ZrNbFe in Pmmn (2 + 2 superlattice) was studied in PBEsol, where its net magnetic moment μ equals 0.18 μ_B/atom.
Ni<sub>3</sub>Cu in C2/m, No. 12 was studied in LDA, where its net magnetic moment μ equals 0.36 μ_B/atom.
Fe3Co4Cu in P4/mmm was studied in r2SCAN, where its net magnetic moment μ equals 1.92 μ_B/atom.
CoAg<sub>2</sub>NiAl<sub>4</sub> in Pmmm, No. 47 was studied in r2SCAN, where its net magnetic moment μ equals 0.10 μ_B/atom.
Within HSE06, MnCrB2 in I-4m2 (1 + 1 superlattice) is found to have a net magnetic moment μ of 0.64 μ_B/atom.
Ti6NbMoCu4 in Pmmm (2 + 2 superlattice) was studied in r2SCAN (remark: doubtful: it relaxed to a cell whose proportions differ from the given one's by over 8%), where its net magnetic moment μ equals 0.24 μ_B/atom.
CoNiCuSn in Amm2, No. 38 (1 + 1 superlattice) was studied in r2SCAN, where its net magnetic moment μ equals 0.41 μ_B/atom.
Within MVS, LaCmCl<sub>6</sub> in P-6, No. 174 is found to have a net magnetic moment μ of 0.88 μ_B/atom.